First-principles data

Task: estimate the PBEsol result for Li3Al2GaO6 [C2/m].
Answer: E_f -2.6 eV atom⁻¹

Task: estimate the PET-MAD-S 1.6 (machine-learned potential) result for LiAg3Pb4Te4F4 [I-42m, #121].
Answer: E_f -1.2 eV atom⁻¹

Q: What does PET-OMat-S (machine-learned potential) give for TaVFe2P2 [Pmn2_1, #31]?
A: The E_f is -0.8 eV atom⁻¹.

Task: estimate the HSE06 result for Ti2TaGe [P4/mmm, #123] (remark: doubtful: it includes the strain energy of another functional's geometry).
Answer: E_f -0.4 eV atom⁻¹